DFT results

When Sn on the Mg site (next to 2 Cu, 2 La and 8 Mg) in hexagonal Mg4LaCu (space group P-62m, No. 189) (1 in 24) is calculated with LDA, the average DOS within approximately ±0.4 eV of the Fermi level is 0.538 states/eV per atom.

When monoclinic W4Ir4MnCo7 (space group Pm, No. 6) (middle pair) is calculated with PBEsol, the average DOS within approximately ±0.4 eV of the Fermi level is 0.802 states/eV per atom, the spin polarization P close to the Fermi level is 0.28 %, the net spin magnetisation per cell is 1.939 μ_B, the largest local magnetic moment (spin contribution) is 0.406 μ_B and the defect–defect interaction energy (negative if attractive) is -0.045 eV.

We ran vdW-DF-C09 on La2Ir3ZnGe4 (space group C222) and found that its average DOS within approximately ±0.4 eV of the Fermi level is 0.597 states/eV per atom.

We ran r2SCAN+SOC on a neutral As interstitial in tetragonal Sr5Si2As (space group I4/mcm, No. 140) (32-atom cell) and found that its average DOS within approximately ±0.4 eV of the Fermi level is 0.252 states/eV per atom.

We ran vdW-DF-C09 on neutral Pd on the In site (site 2 of 2) in tetragonal Mg12PdIn3 (space group P4/mmm, No. 123) (32-atom cell) and found that its average DOS within approximately ±0.4 eV of the Fermi level is 0.409 states/eV per atom.

We ran r2SCAN on a neutral Y interstitial in tetragonal Y2PdAg (space group P4/mmm, No. 123) (32-atom cell) and found that its average DOS within approximately ±0.4 eV of the Fermi level is 0.658 states/eV per atom.

When Ti on the Ir site in rutile iridium oxide (1 in 8) is calculated with optB88-vdW, the average DOS within approximately ±0.4 eV of the Fermi level is 0.426 states/eV per atom.

We ran vdW-DF on Pb on the Sn site in tetragonal MgAg2Sn (space group P4/mmm, No. 123) (1 in 8) and found that its average DOS within approximately ±0.4 eV of the Fermi level is 0.304 states/eV per atom.

We ran r2SCAN on a neutral vacancy on the Se sublattice (site 2 of 8) in trigonal TaTi2SnSe8 (space group P3m1, No. 156) (36-atom cell) and found that its average DOS within approximately ±0.4 eV of the Fermi level is 0.353 states/eV per atom.

We ran r2SCAN on a neutral Ni-on-Mo antisite in MoNi2Si2 (space group P4/mbm) (30-atom cell) and found that its average DOS within approximately ±0.4 eV of the Fermi level is 0.273 states/eV per atom.

When neutral Al on the Pt site in tetragonal Mn2CoPtNi2Al2 (space group P-4m2, No. 115) (32-atom cell) is calculated with PBEsol, the average DOS within approximately ±0.4 eV of the Fermi level is 0.540 states/eV per atom, the spin polarization P close to the Fermi level is 4.54 %, the net spin magnetisation per cell is 32.31 μ_B and the largest local magnetic moment (spin contribution) is 3.168 μ_B.

When a neutral Y vacancy (site 3 of 3) in Y5C (space group R-3m) (24-atom cell) is calculated with HSE06, the average DOS within approximately ±0.4 eV of the Fermi level is 0.998 states/eV per atom.

When Lu on the In site (6-fold site) in rhombohedral In3Se4 (space group R-3m, No. 166) (1 in 12) is calculated with r2SCAN+D3(BJ), the average DOS within approximately ±0.4 eV of the Fermi level is 0.200 states/eV per atom.

When Cu on the Ag site (next to 2 Ag, 4 Al and 6 Zn) in monoclinic Ag3Zn4Al2 (space group C2/m, No. 12) (1 in 12) is calculated with HSE06, the average DOS within approximately ±0.4 eV of the Fermi level is 0.239 states/eV per atom.

We ran HSE06 on La on the Sr site in monoclinic SrSb2 (space group P21/m, No. 11) (1 in 8) and found that its average DOS within approximately ±0.4 eV of the Fermi level is 0.248 states/eV per atom.

We ran HISS on H on the O site (next to 2 Cu) in orthorhombic distrontium cuprate (space group Immm, No. 71) (6.67% H) and found that its average DOS within approximately ±0.4 eV of the Fermi level is 0.022 states/eV per atom.

We ran r2SCAN on a neutral vacancy on the B sublattice (site 2 of 2) in hexagonal MgTa3B8 (space group P6/mmm, No. 191) (48-atom cell) and found that its average DOS within approximately ±0.4 eV of the Fermi level is 0.225 states/eV per atom.

When Co substituting for Ru in TiRu2Ni2Al3 (space group Amm2) (25% Co) is calculated with SOGGA11, the average DOS within approximately ±0.4 eV of the Fermi level is 0.533 states/eV per atom.

When Au on the Co site in rhombohedral Nb3Mo3CoAl (space group R3, No. 146) (1 in 4) is calculated with HSE06, the average DOS within approximately ±0.4 eV of the Fermi level is 0.654 states/eV per atom, the spin polarization P close to the Fermi level is 6.43 %, the net spin magnetisation per cell is 8.549 μ_B and the largest local magnetic moment (spin contribution) is 2.236 μ_B.

We ran MS-PBEl on In substituting for Pd (site 1 of 2) in D022 TaPd3 (space group I4/mmm) (1 in 27) and found that its average DOS within approximately ±0.4 eV of the Fermi level is 0.391 states/eV per atom.

When Pd on the Ge site in A15 Cr3Ge (25% Pd) is calculated with LDA (VWN), the average DOS within approximately ±0.4 eV of the Fermi level is 0.850 states/eV per atom.

We ran PBEsol on In substituting for Cd in RaCd2Sb2 (space group P-3m1) (1 in 12) and found that its average DOS within approximately ±0.4 eV of the Fermi level is 0.168 states/eV per atom.

We ran MS0 on Mo on the Ti site in cubic TiCr2 (space group Fd-3m, No. 227) (1 in 8) and found that its average DOS within approximately ±0.4 eV of the Fermi level is 0.611 states/eV per atom.

We ran r2SCAN on Zn on the Ge site in tetragonal Mn2PtGe (space group P4/mmm, No. 123) (1 in 8) and found that its average DOS within approximately ±0.4 eV of the Fermi level is 0.525 states/eV per atom, its spin polarization P close to the Fermi level is -4.05 % and its largest local magnetic moment (spin contribution) is 3.956 μ_B.